Cd1 Te3 Zn2(010) surface [Imm2, no. 44], 19.7 Å film
functional: LDA
ionization potential: 5.4 eV

ordered Zr₀.₅Ti₀.₅I₂ [Cm, no. 8], 2D sheet, 1 layer
functional: HSE06+D3
ionization potential: 4.4 eV

MgIn2Se4 [I-42m], (101) surface, 5.2 Å film
functional: PBEsol
ionization potential: 6.2 eV

FeGeOSe [Pca21], sheet, 2 layers
functional: HSEsol
remark: not the ground state; doubtful: the cells may differ in a second way, such as a distortion that only some of them made, so their differences needn't come from the stated change
ionization potential: 5.1 eV

Cu1 Sc1 Se2(11-20) surface [P3m1, no. 156], 15.5 Å film
functional: HSE06
ionization potential: 5.4 eV

Al3 As2 In2 P3(010) surface [Cm, no. 8], 8.1 Å film
functional: PBEsol
ionization potential: 5.4 eV

PbSnTe2 [R3m], (11-20) surface, 6.6 Å film
functional: HSE06
ionization potential: 4.7 eV

Al1 In2 P3(110) surface [Cmc2₁, no. 36], 11.9 Å film
functional: PBEsol
ionization potential: 5.4 eV

Au1 Se3 Sr1 Y1(010) surface [P2₁/m, no. 11], 4.1 Å film
functional: HSE12
ionization potential: 5.8 eV

Au1 C2 Rb1(110) surface [P4/mmm, no. 123], 15.8 Å film
functional: HSE06
ionization potential: 5.3 eV

SrGe2As2, neutral Ge vacancy in a sheet, 35-atom cell
functional: HSE06
remark: doubtful
ionization potential: 5.1 eV

As4 Ga4 In1 Sb1(010) surface [Imm2, no. 44], 8.3 Å film
functional: mTASK
ionization potential: 4.7 eV